Compound, Case, Method, Remark, Result
amorphous In-Ga-Zn oxide (In:Ga:Zn = 1:2:1), "O atom (of a hydroxyl; neighbours Ga at 1.90 Å (which has 4 O), Ga at 1.95 Å (5 O); H at 0.967 Å; 0.97 Å from the defect) at interstitial H (charge +1; as a hydroxyl; nearest metals Ga at 2.4 Å, Ga at 2.5 Å, Zn at 2.9 Å, In at 3.1 Å and Ga at 3.2 Å), 1 eV broadening, energy scale calibrated to ZnO's measured peak", r²SCAN with a full core hole, such values missed their lab check; a learned potential made the glass, rising-edge energy at 0.25 Mb in the O K-edge absorption spectrum 534.02 eV; center of mass of the O K-edge XAS spectrum between 528 and 548 eV 539.52 eV; O K-edge XANES peak energy (peak 1 of 2) 536.9 eV; O K-edge absorption peak energy (2nd of 2 peaks) 542.2 eV
"amorphous multicomponent oxide with In, Ga and Zn cations in a mole ratio of 1:1:4", "mean spectrum of 8 random O atoms, defect-free, quenched sample 5, 1 eV broadening, energy scale calibrated to ZnO's measured peak", r²SCAN with half a core hole, such values missed their lab check; a learned potential made the glass, rising-edge energy at 0.25 Mb in the O K-edge absorption spectrum 531.88 eV; center of mass of the O K-edge XAS spectrum between 528 and 548 eV 538.84 eV; E_peak of the O K-edge absorption (single peak) 536.8 eV
amorphous Ga-Zn oxide (Ga:Zn = 2:1), "O atom (neighbours Ga at 1.84 Å (which has 4 O), Ga at 1.87 Å (4 O), Ga at 1.95 Å (5 O)), defect-free, quenched sample 4, 1 eV broadening, energy scale calibrated to ZnO's measured peak", LAK with a full core hole on r²SCAN geometries, such values missed their lab check; a learned potential made the glass, rising-edge energy at 0.25 Mb in the O K-edge absorption spectrum 532.85 eV; center of mass of the O K-edge XAS spectrum between 528 and 548 eV 538.95 eV; O K-edge XANES peak energy (peak 1 of 2) 534.5 eV; O K-edge absorption peak energy (2nd of 2 peaks) 539.7 eV
a-InGaO (In:Ga = 3:1), "O atom (neighbours In at 2.03 Å (which has 6 O), In at 2.09 Å (5 O), In at 2.16 Å (6 O)), defect-free, quenched sample 7, 1 eV broadening, energy scale calibrated to ZnO's measured peak", r²SCAN with half a core hole, such values missed their lab check; a learned potential made the glass, rising-edge energy at 0.25 Mb in the O K-edge absorption spectrum 531.12 eV; center of mass of the O K-edge XAS spectrum between 528 and 548 eV 538.14 eV; O K-edge XANES peak energy (peak 1 of 3) 533.2 eV; O K-edge absorption peak energy (2nd of 3 peaks) 537.9 eV; energy of the 3rd of 3 absorption maxima at the oxygen K edge 542.2 eV
a-InGaO (In:Ga = 1:2), "mean spectrum of 8 random O atoms, defect-free, quenched sample 8, 1 eV broadening, energy scale calibrated to ZnO's measured peak", LAK with a full core hole on r²SCAN geometries, such values missed their lab check; a learned potential made the glass, rising-edge energy at 0.25 Mb in the O K-edge absorption spectrum 532.43 eV; center of mass of the O K-edge XAS spectrum between 528 and 548 eV 538.74 eV; O K-edge XANES peak energy (peak 1 of 2) 534.6 eV; O K-edge absorption peak energy (2nd of 2 peaks) 536.8 eV
"amorphous multicomponent oxide with In, Ga and Zn cations in a mole ratio of 2:1:3", "O atom (of a hydroxyl; neighbours Ga at 1.98 Å (which has 4 O), Zn at 2.25 Å (5 O), In at 2.29 Å (6 O); H at 0.975 Å; 0.97 Å from the defect) at interstitial H (charge +1; as a hydroxyl; nearest metals Ga at 2.4 Å, Zn at 2.6 Å, Zn at 2.7 Å, In at 2.7 Å and Ga at 3.0 Å), 1 eV broadening, energy scale calibrated to ZnO's measured peak", LAK with a full core hole on r²SCAN geometries, such values missed their lab check; a learned potential made the glass, rising-edge energy at 0.25 Mb in the O K-edge absorption spectrum 533.76 eV; center of mass of the O K-edge XAS spectrum between 528 and 548 eV 539.11 eV; O K-edge XANES peak energy (peak 1 of 2) 535.9 eV; O K-edge absorption peak energy (2nd of 2 peaks) 538.8 eV
a-InZnO (In:Zn = 1:5), "O atom (neighbours Zn at 1.99 Å (which has 4 O), Zn at 2.02 Å (4 O), Zn at 2.02 Å (4 O), In at 2.21 Å (5 O); 2.44 Å from the defect) at an O vacancy (charge +2; the missing O was bonded to 2 In and 2 Zn; nearest metals Zn at 2.0 Å, In at 2.4 Å, Zn at 2.6 Å, In at 2.9 Å and Zn at 3.3 Å), 1 eV broadening, energy scale calibrated to ZnO's measured peak", LAK with a full core hole on r²SCAN geometries, such values missed their lab check; a learned potential made the glass, rising-edge energy at 0.25 Mb in the O K-edge absorption spectrum 531.00 eV; center of mass of the O K-edge XAS spectrum between 528 and 548 eV 538.50 eV; O K-edge XANES peak energy (peak 1 of 4) 531.8 eV; O K-edge absorption peak energy (2nd of 4 peaks) 534.6 eV; energy of the 3rd of 4 absorption maxima at the oxygen K edge 539.2 eV; O K-edge XAS peak position (4th of 4 peaks) 546.5 eV
amorphous In-Ga oxide (In:Ga = 2:1), "O atom (neighbours Ga at 1.95 Å (which has 5 O), In at 2.13 Å (6 O), In at 2.16 Å (6 O), In at 2.22 Å (6 O)), defect-free, quenched sample 7, 1 eV broadening, energy scale calibrated to ZnO's measured peak", LAK with a full core hole on r²SCAN geometries, such values missed their lab check; a learned potential made the glass, rising-edge energy at 0.25 Mb in the O K-edge absorption spectrum 531.85 eV; center of mass of the O K-edge XAS spectrum between 528 and 548 eV 538.73 eV; O K-edge XANES peak energy (peak 1 of 3) 534.2 eV; O K-edge absorption peak energy (2nd of 3 peaks) 538.2 eV; energy of the 3rd of 3 absorption maxima at the oxygen K edge 541.2 eV